DFT results

GaAlN2 (P3m1), P3m1 ordering, 50% unlike pairs / GW (G0W0@PBE) / calculated band gap 4.04 eV